Relaxed structures from a DFT study of the gas-phase protolysis CoCl2 + CH3CH(CH3)OH → Co(CH3CH(CH3)O)Cl + HCl

They can include metastable forms and fragments. Learned potentials proposed many of the starting structures.

A free molecule (3 C, 1 Cl, 1 Co, 7 H and 1 O atoms, quartet), relaxed in ωB97X-D3(BJ):
13
pbc="F F F"
Co 1.34 2.168 -0.262
C 0.552 -1.073 0.794
H 1.286 -1.101 -0.029
H 0.106 -2.076 0.888
H 1.084 -0.84 1.729
C -0.518 -0.025 0.512
H -1.244 -0.02 1.346
C -1.266 -0.288 -0.791
H -0.561 -0.301 -1.639
H -2.014 0.498 -0.973
H -1.782 -1.26 -0.757
O 0.067 1.263 0.472
Cl 2.952 3.056 -1.29

The reactants' complex (3 C, 2 Cl, 1 Co, 8 H and 1 O atoms, quartet), relaxed in ωB97X-D3(BJ):
15
pbc="F F F"
Co 0.431 1.8 1.942
Cl -1.177 0.977 3.11
Cl 2.33 2.78 1.598
C 0.35 -1.324 0.348
H -0.16 -2.284 0.177
H 1.349 -1.382 -0.117
H 0.467 -1.192 1.434
C -0.463 -0.187 -0.248
H -1.424 -0.101 0.279
C -0.687 -0.305 -1.745
H -1.257 0.556 -2.125
H -1.25 -1.223 -1.971
H 0.274 -0.36 -2.284
O 0.185 1.091 0.035
H 1.031 1.156 -0.433
